DFT results

Q: What does r2SCAN+rVV10 give for monoclinic NaTlNpTe3 [P21/m]?
A: The shortest Np–Te bond length is 2.97 Å, the shortest Na–Te bond length is 3.19 Å and the shortest Tl–Te bond length is 3.28 Å.

Task: estimate the r²SCAN result for LiGaOS [Pmc21].
Answer: energy separation between the two highest valence bands 0.00 eV

Q: What does r²SCAN give for cubic Fr2HoAgF6 [Fm-3m]?
A: The E_f is -3.21 eV atom⁻¹.

Q: What does r²SCAN give for tetragonal LaRh2In2 [P4/nmm]?
A: The imaginary dielectric function ε_2 (interband only) at 3 eV is 8.0 and the imaginary dielectric function ε_2 (interband only) at 5 eV is 5.9.

Q: What does r2SCAN+rVV10 give for orthorhombic Tl2Pu2Br7 [Cmmm]?
A: The atomic volume is 34.2 Å^3/atom.

Q: What does r²SCAN give for monoclinic ScTa5C6 [C2/m]?
A: The volume-normalized absorption cross section of a small nanosphere in water (400–700 nm) is 23 μm²/μm³ and the volume-normalized absorption cross section of a small nanosphere in water (700–1350 nm) is 6.4 μm²/μm³.

Q: What does r²SCAN give for YZn2Ga3 [P-1]?
A: The average Bader volume per Y atom is 17.2 Å³, the average Bader volume per Zn atom is 17.0 Å³ and the average Bader volume per Ga atom is 20.0 Å³.

Q: What does r2SCAN+rVV10 give for rhombohedral elemental phosphorus?
A: The ρλ along the worst axis is 49.0 ×10⁻¹⁶ Ω m².